crystal, symmetry, system, theory, remark, ω_max(Γ) [cm⁻¹]
Au1 Rh2 Zn3, Cmmm, -, DFT-r2SCAN, without LO-TO splitting, 223
In2Al2P3As, Amm2, -, DFT-r2SCAN, without LO-TO splitting, 410
As2 Sc1 Si2 Zr1, P4mm, -, SG4, without LO-TO splitting, 326
CsMg4PAs2, P4/mmm, at 3 GPa, DFT (LDA), without LO-TO splitting, 339
K1 Na2 P1, Pmmn, (001)-plane biaxial strain: +1.5%, DFT (LDA), without LO-TO splitting, 235
Cu5Ge, R32, +0.8% biaxial strain in the (0001) plane, DFT-PBEsol, without LO-TO splitting, 249
In6 Ir1, P4/mmm, P = 4 GPa, MACE-MPA-0 (machine-learned potential), without LO-TO splitting, 167
Ag1 La2 Sn3, Cm, -, DFT-PBEsol, without LO-TO splitting, 171
ordered In0.5Al0.5Se, C2/c, -, DFT-PBEsol, without LO-TO splitting, 405
VB2 (vanadium diboride), P63/mmc, -, DFT-HSE06, without LO-TO splitting, 1023
As4 Be1 Ge2 Mg1, I-4, cell parameters taken from MgBeGe2P4, DFT-r2SCAN, without LO-TO splitting, 569
F5 In1 Ti1, Imm2, -, DFT-PBEsol, without LO-TO splitting, 588
Al1 La2 Pb1, Amm2, -, DFT-HSE06, without LO-TO splitting, 230
Mg1 Se2, Pnnm, cell parameters taken from MgTe2, PET-OMAD-S (machine-learned potential), without LO-TO splitting, 235
MoSi2-type Ti2Pd, -, (100)-plane biaxial strain: -1.5%, DFT-r2SCAN, without LO-TO splitting, 326
SrCdCu4O6, Pmm2, +1.2% biaxial strain in the (001) plane, DFT-r2SCAN, without LO-TO splitting, 607